First-principles data

Within PBEsol, the (001) surface plane of monoclinic Se$_4$Zr$_3$ [C2/m] (film thickness 11.8 Å) is found to have a density of states within about 0.2 eV of the Fermi level of 0.400 states/eV per atom.
Within HSE06, Ca<sub>4</sub>PAsBr<sub>2</sub> [P2/m, no. 10] is found to have a calculated widest gap near the Fermi level of 2.225 eV and a calculated gap between filled and empty levels of 2.225 eV.
Within HSE06, Cu on the Si site in tetragonal Al$_4$PtSi [P4/mmm] (site fraction 1/4) is found to have a density of states within about 0.4 eV of the Fermi level of 0.212 states/eV per atom.
Within MS-B86bl, an ultrathin sheet of FeNb$_2$S$_6$ is found to have a work function of 5.48 eV.
Within sX-LDA, hexagonal AsAu$_2$PSr$_2$ [P$\bar{6}$m2] is found to have a calculated band gap of 0.00 eV.
Within r2SCAN+rVV10, the (11$\bar{2}$0) surface plane of rhombohedral ordered LaTe$_{0.75}$S$_{0.25}$ [R$\bar{3}$m] (film thickness 4.4 Å) (remark: doubtful) is found to have a density of states within about 0.2 eV of the Fermi level of 0.984 states/eV per atom.
The (100) surface plane of tetragonal FeO$_6$ReSr$_2$ [I4/m] (film thickness 8.3 Å) was studied in PBEsol (remark: doubtful), where its density of states within about 0.2 eV of the Fermi level equals 0.294 states/eV per atom, its spin polarisation near the Fermi level equals -96.69 % and its largest spin moment on one atom equals 3.139 μB.
Within GW (G₀W₀@r2SCAN), orthorhombic MoN$_3$Y [Ama2] is found to have a calculated widest gap near the Fermi level of 1.890 eV and a calculated gap between filled and empty levels of 1.890 eV.